First-principles data

At the harmonic transition-state theory on optB88-vdW//rev-vdW-DF2 level, MoO2Br2* → MoO2Br* + Br* on Mo(110) precovered with 5.3 H/nm² (periodic surface cell of 1.12 square nanometres) (remark: the same calculation in rev-vdW-DF2 missed its lab check on clean surfaces' barriers; may be too fast, as any rise to the separated fragments isn't counted) shows a base-10 logarithm of the reaction probability per incident gas molecule at 300 °C, if not blocked by the layer of 0.0.
At the LDA on r2SCAN+rVV10 geometries level, Si in place of Zn at the 180° domain wall on (21-30) in wurtzite ZnO (an IDB* with a kink every 2½ cells, whose step moves those kinks, charge +2, one defect per 89 Å² of wall) (remark: not checked against measurements) shows an energy barrier for moving the defect-free domain wall over the same wall area of 0.524 eV.